Calculated properties

## SnAl2Sr3Ge [Imm2]
PET-OMat-S (machine-learned potential) results
bulk modulus K: 38 GPa

## AlAgGeS4 [C2]
HSE06 results
calculated Eg (direct): 2.730 eV

## VTiN2 [R-3m], -1.5% (0001) biaxial strain
r²SCAN results
volume: 8.9 Å³/atom

## Al2In [P-3m1], -1% (0001) biaxial strain
PET-MAD-S 1.6 (machine-learned potential) results
wavenumber of the lowest-lying optical phonon at the Brillouin zone centre (negative if imaginary): 46.52 cm^-1

## Sn3Si3N8 [C2], uniaxial [001] strain of +1.5%
r²SCAN results
volume: 12.1 Å³/atom

## SnPbS3 [Pm-3m], at a pressure of 12 GPa
LDA results
calculated band gap: 0.00 eV
experiment: SnPbS3 (orthorhombic, Pnma) at ambient pressure: band gap = 1.05 eV

## Zn3Hg3SSe5 [P3m1], +2.4% (0001) biaxial strain
r²SCAN results
elastic strain energy: 8.346 meV per atom
average of the two in-plane principal stresses (tension taken as positive): 2.165 GPa

## Pb4PdPtBa2 [Amm2]
r²SCAN+rVV10 results
average DOS within approximately ±0.2 eV of the Fermi level: 0.362 states/eV per atom